Calculated properties

TiSc<sub>2</sub>CaS<sub>6</sub> (C2/m) | r2SCAN+D3 | formation energy -2.05 eV/atom
Bi<sub>2</sub>Cs<sub>3</sub>Br<sub>9</sub> (P-3m1) | HSE06 | computed least direct gap 3.23 eV; vs experiment: band gap 2.56 eV (undoped)
hexagonal Y<sub>3</sub>Si<sub>5</sub> | r2SCAN | density 4.26 g/cm³ | energy above competing phases 15 meV/atom | cohesive energy 5.17 eV/atom | states at Fermi level 0.33 per eV per atom
GaAg<sub>2</sub>Li<sub>4</sub> (Pmma) | r2SCAN+rVV10 | density 4.29 g/cm³ | cohesive energy 2.40 eV/atom | states at Fermi level 0.284 per eV per atom
Mg2In2Se5 (P1) | r2SCAN+rVV10 | density 4.47 g/cm³ | cohesive energy 3.49 eV/atom
RhPtGa (Pnma) | r2SCAN | net magnetic moment 0.00 μB/atom
MgRa<sub>2</sub>TeO<sub>6</sub> (R-3m) | r2SCAN | formation energy -2.43 eV/atom
RuI2F4 (C2/m) | r2SCAN+rVV10 | volume 19.2 Å³/atom
LiNa<sub>4</sub>F<sub>5</sub> (I4/mmm) | DD-r2SCANH | excess of the least direct gap over the band gap by DD-r2SCANH 0.00 eV
Ca<sub>3</sub>Ge<sub>2</sub>P<sub>4</sub> (P2<sub>1</sub>/c) | r2SCAN | net magnetic moment 0.00 μB/atom
ThPrSbSe (R3m) | r2SCAN+rVV10 | shear modulus 35 GPa | Young's modulus 91 GPa
CoSiSe (P2<sub>1</sub>/c) | r2SCAN | volume 14.8 Å³/atom
CsC<sub>2</sub>N<sub>3</sub> (P1) | PBEsol | computed band gap 2.70 eV
Ag2RuNbO6 (R3) | r2SCAN | volume 13.1 Å³/atom
Eu<sub>3</sub>As<sub>2</sub>O<sub>8</sub> (R-3m) | the free ion's multiplets | free f ion's effective moment at 300 K 7.9 μB
CsFe(CO3)2 (R-3c) | r2SCAN | volume 14.1 Å³/atom
AlCaCsF<sub>6</sub> (F-43m) | r2SCAN0 | computed band gap 10.76 eV
S<sub>3</sub>O<sub>4</sub>F<sub>6</sub> (C2) | r2SCAN+D4 | formation energy -1.46 eV/atom
Pt<sub>2</sub>PdNiO<sub>6</sub> (Pbam) | r2SCAN+U | computed least direct gap 0.97 eV
WSi (I41/amd) | PBE | volume 15.9 Å³/atom
MnMgCaN<sub>2</sub> (P-3m1), element: Mn | PBEsol+U+V | mean U by linear response 6.10 eV | mean V to the ligands by linear response 0.70 eV | d share of the valence-band top by PBEsol+U+V 24 %
KBiF6 (Fm-3m, cubic) | r2SCAN | electronic permittivity by r2SCAN 1.72
Mn<sub>4</sub>Si (C2/m) | r2SCAN | volume 13.1 Å³/atom
IrTeBr (C2/m) | optB86b-vdW | computed least direct gap 0.56 eV
NaYTc2O6 (R3) | r2SCAN | volume 12.5 Å³/atom
ReO3-type FeF<sub>3</sub> (Pm-3m) | r2SCAN | computed least direct gap 3.10 eV
ZnAu<sub>3</sub>Sc<sub>2</sub> (C2/m), spin-paired calculation | r2SCAN | volume 18.3 Å³/atom
Na2Rh3CuB4 (C222) | r2SCAN | computed band gap 0.00 eV
PtRh<sub>2</sub>Ru (I-4m2) | r2SCAN | net magnetic moment 0.00 μB/atom
OsLuGe (P-62m) | r2SCAN | volume 17.2 Å³/atom
CsFe2OCl5 (C2/m) | r2SCAN+U+rVV10 | computed band gap 2.53 eV
TcCoLi<sub>2</sub>O<sub>4</sub> (Cm) | r2SCAN+U | density 5.24 g/cm³ | energy above competing phases 19 meV/atom